Calculations on the reaction Co(iPr-amd)2(g) + Si2H6(g) → Co(s) + 2 SiH3N(C(CH3)(NCH(CH3)2))(CH(CH3)2)(g) (iPr-amd: N,N'-diisopropylacetamidinate) with RPBE//rev-vdW-DF2 (remark: this method missed its lab check, putting depositions too far uphill) yield an electronic reaction energy of -1.94 eV, a reaction free energy with each gas at 1 bar (200 °C) of -1.91 eV, a reaction free energy with each gas at 1 bar (300 °C) of -1.92 eV and a reaction free energy with each gas at 1 bar (400 °C) of -1.92 eV.
With binary-encounter-Bethe (BEB) theory on G0W0 levels//ωB97X-D3(BJ), we obtain for gaseous Si(SiMe3)Cl2 (name: dichloro(trimethylsilyl)silicon) (remark: not checked against measurements) an electron-impact ionization rate coefficient (Maxwellian electrons, kT = 2 eV) of 7e-16 m³/s, an electron-impact ionization rate coefficient (Maxwellian electrons, kT = 3 eV) of 5.4e-15 m³/s, an electron-impact ionization rate coefficient (Maxwellian electrons, kT = 5 eV) of 3.4e-14 m³/s and an electron-impact ionization rate coefficient (Maxwellian electrons, kT = 10 eV) of 1.7e-13 m³/s.
With HSE06 hybrid DFT, we obtain for a Si dangling bond (backed by two Si and one Ge, a centre of the Pb family) with B in place of the Si near the interface of SiO2 on Si0.75Ge0.25(001) coherently strained to Si (0.9 Å into the Si0.75Ge0.25 from interface 1) (remark: one site in one model; this method missed its lab check) an isotropic B-11 hyperfine coupling of the atom with the most spin (charge state -1) of 64.9 MHz.
With r2SCAN+rVV10, we obtain for a Pbcn SnO2 (001) slab model (α-PbO2 prototype, 2 cation layers, no substrate) (indexed on a 4.7 × 5.7 × 5.2 Å cell, bare) (remark: not checked against measurements; the film left that phase as it relaxed, and what it became depends on the search) a spacing between cation layers 1 and 2 (counted from the surface, mean of both faces) of 2.517 Å.
With PBEsol on r2SCAN+rVV10 geometries, we obtain for perovskite SrZrO3 with 1 La for Sr and 1 K for Sr in 8 formula units (lowest arrangement found, stress-free, space group Pm, pseudocubic axes a ≤ b ≤ c) (remark: not checked against measurements) a mean Born effective charge of O along a of -2.81 e, a mean Born effective charge of O along b of -2.81 e and a mean Born effective charge of O along c of -2.82 e.
Calculations on one Si atom on free-standing graphene with a six-atom hole (one ring) whose 6 rim atoms are replaced by N with r2SCAN+rVV10 (remark: barely checked against measurements) yield an energy relative to an adatom on the pristine sheet (at its deepest site) of -4.51 eV.
Calculations on a pair made of Te on a lattice site and the O interstitial (Te_Si–O_i) in Si (net spin 0 μB at charge +2 and 1 μB at charge +1) with HSE06 hybrid DFT (remark: such values missed their lab check) yield a relaxation energy (charge +2, from the geometry of charge +1) of 0.04 eV, a Huang Rhys factor (charge +2, from the geometry of charge +1) of 1.5, an effective phonon energy (charge +2, along the +2/+1 configuration coordinate) of 24 meV, a relaxation energy (charge +1, from the geometry of charge +2) of 0.03 eV, a Huang Rhys factor (charge +1, from the geometry of charge +2) of 1.4 and an effective phonon energy (charge +1, along the +2/+1 configuration coordinate) of 23 meV.
With HSE06 hybrid DFT, we obtain for a near-interface Si vacancy at nitrided SiO2 on the polar faces of 4H-SiC (3.8 Å into the 4H-SiC from interface 2, the C face, (000-1), of 4H-SiC against nitrided SiO2, at a site bonded to 4 C) (remark: one site in one model; one charge is only metastable; this method missed its lab check) a transition level above valence band of 4H-SiC (-3/-4) of 3.42 eV, a transition level below conduction band of 4H-SiC (-3/-4) of -0.29 eV, a transition level above valence band of amorphous SiO2 (-3/-4) of 5.74 eV and a transition level below conduction band of amorphous SiO2 (-3/-4) of 1.74 eV.
Calculations on VSi2 (P6222) (C40 structure, in tension along [10-10], other stresses relaxed) with r2SCAN meta-GGA yield a volume change (at 1% tensile strain) of 0.7 %, a volume change (at 2.5% tensile strain) of 1.8 %, a volume change (at 5% tensile strain) of 3.6 %, a volume change (at 7.5% tensile strain) of 5.4 %, a volume change (at 10% tensile strain) of 7.1 % and a volume change (at 12.5% tensile strain) of 8.8 %.
Calculations on a Ga atom (bonded to 4 O; 3.80 Å from the defect) at an O vacancy holding two H (charge +2; as one H on metal and a hydroxyl; the missing O was bonded to 2 Ga and 1 Zn; nearest metals Zn at 1.7 Å, Ga at 1.8 Å, Ga at 3.1 Å, Ga at 3.3 Å and Ga at 3.3 Å) in amorphous gallium zinc oxide with an atomic Ga:Zn ratio of 2:1 with HSE06 on r2SCAN geometries (remark: such values missed their lab check; a learned potential made the glass; includes a lasting rearrangement of the glass) yield a quadrupole coupling C_Q of ⁷¹Ga of 17.1 MHz.
Calculations on the reaction Ga(CH3)2* + H* → GaCH3* + CH4(g) (elimination from an adsorbed fragment; the group's CH3 leaves with the other site's H) at the two atoms of one dimer (Ge-Ga(CH3)2 and Ge-H) on otherwise hydrogen-covered, 2×1-reconstructed (001) surface of silicon (2.36 nm² cell) with RPBE//r2SCAN+rVV10 (remark: not checked against measurements) yield an activation barrier of 1.80 eV and a reverse barrier (from the adsorbed products) of 1.43 eV.
With PBEsol with a finer k-mesh on r2SCAN+rVV10 geometries, we obtain for a metal-ferroelectric-metal stack of (111)-oriented Pca2_1 Hf0.5Zr0.5O2 and Pt(111) electrodes at zero bias (6 cation planes thick, ordered alloy, fcc Pt strained to fit the film, abrupt single-domain model, polarization counted from cubic fluorite, with 1/2 O added and 1/2 H added for each outermost cation at its top interface, polarized away from the top interface) (remark: the same calculation in HSE06 missed its lab check; an electrode reconstructed) an electron barrier (interface that the polarization points away from) of 2.59 eV, an electron barrier (interface that the polarization points toward) of 2.09 eV, a hole barrier (interface that the polarization points away from) of 1.42 eV and a hole barrier (interface that the polarization points toward) of 1.92 eV.